Simulation summary

crystal, symmetry, system, theory, result
LiNbO3-type zinc metastannate, -, -, r2SCAN meta-GGA, D_calc 6.86 g cm⁻³; energy relative to competing phases 32 meV atom⁻¹; E_coh 4.39 eV per atom
Cu3In2GaSe6, C2, Cr on Cu's site, "the study of a defect (r²SCAN, against HSE06's band edges)", mid-gap defect formation energy in the most favourable chemical-potential limit 0.95 eV